Simulation summary

O vacancy near the SiO2/4H-SiC(11-20) interface, 3.9 Å into the amorphous SiO2 from interface 1, at a site bonded to 2 Si by HSE (remark: one site in one model; shallow levels aren't counted) -> charge state stable throughout the bandgap of 4H-SiC 0.00 e